HSE06 gives the (110) surface plane of SrZrPd2 (P4/mmm) (film 4.8 angstroms in thickness) (remark: doubtful: it includes the strain energy of another functional's geometry) a surface energy σ of 0.82 J/m².
r2SCAN gives a neutral As-on-P antisite defect (As_P) (site 3 of 5) in InGa7P5As3 (Pm) (32-atom supercell, elemental reference states) a formation enthalpy of 0.10 eV.
r2SCAN gives the (100) surface plane of SrIrCoB2 (I-4m2) (film 7.5 angstroms in thickness) (remark: doubtful) an electronic density of states near the Fermi level (within about 0.2 eV) of 0.376 states/eV per atom.
r2SCAN predicts that O on the N site (O_N) (site 3 of 3) in Ga4Al2N5P (R3) (site fraction 1/10) has a net spin magnetisation per cell of 0.968 Bohr magnetons and a largest atomic spin magnetic moment of 0.137 Bohr magnetons.
r2SCAN predicts that Ir substituting for Ti (next to 9 Pd and 5 Ti) in Ti3Pd5 (P4/mmm) (1 in 12) has an electronic density of states near the Fermi level (within about 0.4 eV) of 0.628 states/eV per atom.
HISS gives the (110) surface of Sc3NiZn2 (P4/mmm) (9.1 Å film) (remark: doubtful: it includes the strain energy of another functional's geometry) a surface energy σ of 1.45 J/m².
HSE06 predicts that the (100) surface plane of KInTe2 (I4/mcm) (film 8.6 angstroms in thickness) has a surface energy σ of 0.14 J/m².
SG4 gives the (100) surface plane of K2HOBr (P21/m) (film 19.0 angstroms in thickness) a surface energy σ of 0.16 J/m².
PBEsol predicts that a slab cut parallel to the (001) plane of MgZrSb (thickness ≈ 7 Å, indices referred to the ordered cell, Y substituted for the outermost Mg) has a work function Φ of 2.70 eV.
PBEsol predicts that Ti4RhAl3 (P1) has a volume of 15.6 Å³/atom.
optB88-vdW predicts that Cr on the Mn site (Cr_Mn) in a sheet of VMn3Te8 (site fraction 1/9) (remark: doubtful: it includes the strain energy of another functional's geometry) has a substitution energy of -0.01 eV.
HSE06 predicts that TiVO4 (I41md) (remark: doubtful) has a computed VBM–CBM gap of 1.62 eV.